Computed values

Task: estimate the MACE-MPA-0 (machine-learned potential) result for TaNbCN (P4/mmm, #123) (remark: without LO-TO splitting).
Answer: highest phonon wavenumber at q = 0 (without LO–TO splitting) 460 cm-1

Task: estimate the PBE result for BaZrNi8Sn2 (Cmmm, #65) (uniaxial strain ∥ [100]: -2.25%).
Answer: longest Zr–neighbour distance in the first coordination sphere 3.296 Å and average lateral strain 0.755 %

Q: What does PBEsol give for Cs2Sn2PtS4 (Fmmm, #69)?
A: The ΔEf is -0.59 eV per atom.

Task: estimate the PBEsol result for an isolated sheet of HfSn2S5Se (in-plane εxx = εyy = -2.4%).
Answer: ΔE vs. the undeformed cell 13.32 meV/atom and average in-plane stress (tensile positive) -2.373 N/m

Task: estimate the LDA result for FeB-type HfSi ([010], [100] shear strain component = +4.5%).
Answer: ⟨dNN⟩ 2.514 Å, shortest Si–X distance (X in the first shell) 2.415 Å and longest Si–neighbour distance in the first coordination sphere 2.850 Å

Q: What does PBE give for TaGeSi (I4mm, #107) (cell parameters taken from WGeSi)?
A: The ⟨dNN⟩ is 2.672 Å and the Ta-site bond length averaged over the 10 nearest neighbours is 2.687 Å.

Q: What does PET-OMAD-S (machine-learned potential) give for Bi2O2Se (I4/mmm, #139) (+2.4% equibiaxial strain in (110))?
A: The ΔE vs. the undeformed cell is 9.359 meV/atom and the mean biaxial stress (tension positive) is 3.292 GPa.

Q: What does PBE+U give for GeSiO4 (Fmmm, #69)?
A: The theoretical minimum direct band gap is 3.747 eV.

Task: estimate the PBEsol result for PdNiSi (P3m1) (+1.5% uniaxial strain along [1-100]).
Answer: mean atomic volume 12.6 Å³ per atom

Task: estimate the GLLB-SC result for SnGeSSe (Pm, #6).
Answer: directional harmonic mean hole mass ⟨1/mh*⟩⁻¹ 0.513 mₑ

Q: What does LDA give for CdGaAlSe4 (I-4, #82) (remark: without LO-TO splitting)?
A: The highest phonon wavenumber at q = 0 (without LO–TO splitting) is 377 cm-1.

Q: What does PBEsol give for Hg2SSe (P3m1, #156)?
A: The theoretical density is 7.803 g/cm³ and the ⟨dNN⟩ is 2.579 Å.